Computed values

1. MnZnSe$_2$ (P$\bar{4}$m2, no. 115): LDA energy of formation -0.3 eV/atom
2. Y$_5$Te (P4/mmm, no. 123): LAK (remark: doubtful: it includes the strain energy of another functional's geometry) energy of formation -0.3 eV/atom
3. La$_2$TiInO$_6$ (R$\bar{3}$, no. 148): HSE06 energy of formation -3.0 eV/atom
4. Al$_4$NPBi$_2$ (Pm, no. 6): HSE06 (remark: doubtful: it includes the strain energy of another functional's geometry) energy of formation -0.2 eV/atom
5. VO$_2$ (vanadium dioxide) (P6$_3$mc, no. 186): HSE06+D3(BJ) energy of formation -2.3 eV/atom; vs observed: VO2 (P21/c): formation enthalpy -738 kJ/mol (298 K)
6. La$_3$Y$_3$In$_3$Mg$_2$Al (Imm2, no. 44): MACE-MPA-0 (machine-learned potential) energy of formation -0.4 eV/atom
7. ordered Cd$_{0.5}$Hg$_{0.5}$S (Pmc2$_1$, no. 26): LDA (remark: doubtful: it includes the strain energy of another functional's geometry) energy of formation -0.4 eV/atom
8. Pb2Zn3S3Te2 (R3m): PET-MAD-S 1.6 (machine-learned potential) energy of formation -0.6 eV/atom
9. Pb$_4$GeS$_3$Se$_2$ (I4mm, no. 107): optB88-vdW energy of formation -0.6 eV/atom
10. In$_4$N$_3$Sb (Pmm2, no. 25): PBEsol energy of formation 0.2 eV/atom
11. Ba2SrY (Cmmm): LDA energy of formation 0.2 eV/atom
12. Li$_7$O$_2$I$_3$ (I4/mmm, no. 139): WC energy of formation -1.7 eV/atom
13. Ni3In2Sb (P6/mmm): AM05 energy of formation -0.2 eV/atom
14. Ga$_2$LuAlS$_6$ (R3, no. 146): HSE06 energy of formation -1.1 eV/atom
15. YHf$_2$Rh$_3$ (P4/mmm, no. 123): HSE06 (remark: doubtful: it includes the strain energy of another functional's geometry) energy of formation -1.1 eV/atom
16. PtAgCu (P3m1, no. 156): SevenNet-l3i5 (machine-learned potential) energy of formation 0.0 eV/atom
17. YGa$_3$N$_4$ (I$\bar{4}$2m, no. 121): PBEsol energy of formation -0.7 eV/atom
18. CaSiN$_2$ (calcium silicon nitride) (I$\bar{4}$2d, no. 122): PET-OMAD-S (machine-learned potential) energy of formation -1.4 eV/atom
19. SrCaSn2Te4 (P2/m): HSE06 energy of formation -1.0 eV/atom
20. In$_2$SbTe (P4/mmm, no. 123): TM energy of formation -0.2 eV/atom
21. Sr$_3$Y$_4$O$_9$ (R3, no. 146): PBEsol energy of formation -3.3 eV/atom
22. Zr$_2$RuIn (P4/mmm, no. 123): HSE06 energy of formation -0.5 eV/atom
23. HfRuCu$_4$ (F$\bar{4}$3m, no. 216): HSE06 (remark: doubtful: it includes the strain energy of another functional's geometry) energy of formation -0.1 eV/atom
24. Cu$_4$TiTeS$_3$ (Cm, no. 8): PET-OMAD-S (machine-learned potential) energy of formation -0.5 eV/atom
25. VCrTi$_2$Ta$_2$C$_6$ (C2, no. 5): r2SCAN+rVV10 (remark: doubtful) energy of formation -0.7 eV/atom
26. Cr$_2$Zn (I4/mmm, no. 139): LDA (remark: not the ground state; doubtful) energy of formation 0.1 eV/atom
27. CsLiCdTeSe (C222$_1$, no. 20): LAK (remark: doubtful: the cell isn't fully relaxed) energy of formation -1.1 eV/atom
28. Ce2N2Te (P-3m1): PBEsol energy of formation -1.5 eV/atom
29. GaPSSe3 (P1): LDA (remark: doubtful: it includes the strain energy of another functional's geometry) energy of formation -0.3 eV/atom
30. VW$_3$ (P4/mmm, no. 123): WC (remark: doubtful: it includes the strain energy of another functional's geometry) energy of formation -0.1 eV/atom
31. Ga5PSb4 (R3m): HSE06 (remark: doubtful: it includes the strain energy of another functional's geometry) energy of formation -0.3 eV/atom
32. Ca$_2$ZnTe$_3$ (P6$_3$22, no. 182): PET-OMat-S (machine-learned potential) energy of formation -1.1 eV/atom